tetragonal PtAgCuAl9 (space group #99), Zn substitutional on Al (site 9 of 9), 1 out of 36
functional: DFT-PBEsol
density of states N(E) averaged over approximately E_F ± 0.4 eV: 0.301 states/eV per atom

paramontroseite vanadium dioxide (space group #62), Ru substitutional on vanadium, 12.5% Ru substitution
functional: DFT-PBEsol
density of states N(E) averaged over approximately E_F ± 0.4 eV: 0.503 states/eV per atom
DOS spin polarization near E_F: 57.22 %
net spin magnetic moment per cell: 5 μB
largest on-site spin moment: 0.841 μB